Simulation summary

formula	symmetry	system	functional	result	observed
Ir-on-Rh(111) slab (strain +1.5%, temperature 180 °C)	-	-	our DFT code (PBE)	d-band centre position E_d -2.22 eV; minimum site-exchange energy with the second layer -0.03 eV; E_ad of CO -1.92 eV; M–CO stretching frequency of atop CO 521 cm⁻¹; ν(C–O) of atop CO 2045 cm⁻¹	-
Ba3 Cu2 Ni1	Cmcm	(010) surface plane	PET-MAD, on a structure that it relaxed and DFT didn't	ΔE_ads of H* (MLFF energy, MLFF-optimised geometry) -0.79 eV; ΔE_ads of N* (MLFF energy, MLFF-optimised geometry) -0.84 eV; ΔE_ads(H*) − ΔE_ads(N*) (MLFF energies, MLFF-optimised structures) 0.05 eV	-
Ni2 Pb1 Y2	Cmmm	-	r2SCAN+rVV10	mean atomic volume 20.5 Å^3/atom	-
Ac2Rh5B4	Fmmm	(011) surface	DFT-r2SCAN	surface energy 1.50 J m-2	-
strontium bromide (SrBr₂)	P3̄m1	-	DFT-r2SCAN	crystallographic density D_x 3.52 g/cm3; formation energy with respect to competing phases 39 meV/atom; cohesive energy E_c 3.87 eV atom⁻¹	SrBr2 (P4/n): density 4.21 g/cm³, cohesive energy 3.83 eV per atom (heats of formation)
Bi2(SO4)3	R-3	-	G0W0 from r2SCAN (with r2SCAN's spin-orbit coupling added)	computed lowest direct G₀W₀ quasiparticle gap including SOC 6.02 eV; computed direct QP gap minus fundamental QP gap (G_0W_0, SOC included) 0.00 eV	-
Hf1 O4 Te1	P2₁/c	-	r2SCAN+rVV10	mean atomic volume 12.8 Å^3/atom	-
3-fold coordinated V_O with neighboring Ta and Al in HfO₂ for Δμ(O) = −1 eV	-	-	VASP (PBEsol, Makov-Payne)	energy depth of the first captured electron 1.09 eV; optical ionisation energy of the first captured electron 2.24 eV; effective correlation energy U 0.0434 eV; binding energy 0.806 eV	-
Zr2SnC MAX phase	P63/mmc	-	r2SCAN+rVV10	mean atomic volume 17.9 Å^3/atom	-
In₂AsP (strain: +0.6%)	-	-	golden rule with model ε(q) on k·p from HSE with spin-orbit coupling, exact exchange interpolated by composition	log₁₀ of the direct e-e-h Auger–Meitner coefficient C_n -29.59 cm⁶/s	-
MgHg2CdS4	P-4m2	-	r2SCAN+rVV10	crystallographic density D_x 5.61 g/cm3; formation energy with respect to competing phases 39 meV/atom; cohesive energy E_c 2.82 eV atom⁻¹	-
Ba1 Ge1 Li1 Ni1	P2₁/m	-	DFT-PBE	magnetization M 0.00 μ_B/atom	-
K8 O10 P2	C2/m	-	DFT-HSE06	computed bandgap 4.31 eV	-
dimerized surface with F–Si–Si(O)(O)–CH₃ units at −1 percent applied strain	-	-	DFT-PBE	combined strain and steric hindrance energy 1.00 eV per dimer; ionization energy 4.53 eV	-
thorium monoxide (ThO)	Fm3̄m	(100) surface plane	r2SCAN+rVV10	surface energy 1.52 J m-2	-
Ba1 Ge1 In2 Te6	I422	-	DFT-HSE06	computed smallest direct gap 1.31 eV	-